DFT results

HSEsol predicts that the (0001) surface of Rh2S3 in R-3c (5.3 Å film) (remark: doubtful: the step to a band edge, which was taken from another method's bands, may not hold here) has an ionisation energy of 5.61 eV.